First-principles data

Q: What does r2SCAN+rVV10 with HSE06 band edges give for the point defect As_Se in zirconium triselenide (P2₁/m, no. 11) (site 2e at 0.61 0.25 0.83)?
A: The no. of unpaired electrons for defect charge +1 is 0.00, the no. of unpaired electrons for defect charge 0 is 1 and the no. of unpaired electrons for defect charge -1 is 0.00.

Task: estimate the PBE0 result for the V_Zn-N_O complex in IGZO (P2/m, no. 10) (an ordered alloy) (remark: N_O–v_Zn can rearrange into a lower defect).
Answer: binding energy of the complex (energy released on pairing) for N_O⁰ + V_Zn²⁻ ⇌ (N_O–V_Zn)²⁻ 0.14 eV

Task: estimate the r2SCAN with HSE06 band edges result for the point defect Sn_Sb in marcasite-type ruthenium diantimonide (Pnnm, no. 58) (in the growth that favours it most) (remark: further charges may be stable).
Answer: formation energy with the Fermi level at midgap 0.51 eV

Q: What does HSE06 give for S vacancy in RbKS (Pnma) (remark: further charges may be stable)?
A: The E(2+/+) - E_VBM is 1.21 eV, the E_CBM - E(2+/+) is 2.20 eV, the E(+/0) - E_VBM is 2.55 eV and the E_CBM - E(+/0) is 0.86 eV.

Task: estimate the r2SCAN result for a vanadium pentoxide(0 0 1) slab (C2/m, no. 12) (O-terminated, with V beneath).
Answer: energy per unit area to cleave the crystal 15.7 meV Å⁻² and mean tensile surface stress (τ11 + τ22)/2 0.5 N/m

Task: estimate the r2SCAN+rVV10 with HSE06 band edges result for the point defect N_Te in chalcopyrite silver gallium telluride (in the growth that favours it most).
Answer: formation energy with the Fermi level at midgap 2.32 eV

Q: What does r2SCAN with HSE06 band edges give for the point defect F_S in rhombohedral beta-copper(I) thiocyanate (in equilibrium with the phases into which the crystal would decompose) (remark: further charges may be stable)?
A: The formation energy at the VBM for charge state 0 is 0.68 eV and the formation energy at the VBM for charge state -1 is 1.74 eV.

Q: What does HSE06 give for an yttrium metaphosphate(1 0 0) slab (P2₁/m, no. 11) (O-terminated, with 5 O beneath, from the bulk band edges)?
A: The electron affinity (EA) is 1.63 eV.